First-principles data

* NbRu5CuAl5 [I-4m2]: r2SCAN meta-GGA calculated bandgap 0.00 eV
* ordered Cu$_{3}$Si$_{0.5}$Ge$_{0.5}$ [Pmm2], -3% [100] uniaxial strain, lateral dimensions fixed: DFT (PBEsol) density of electronic states g(E) within roughly 0.2 eV on either side of the Fermi level 0.267 states/eV per atom, ΔE vs. the undeformed cell 9.451 meV/atom, tension-positive uniaxial stress -8.555 GPa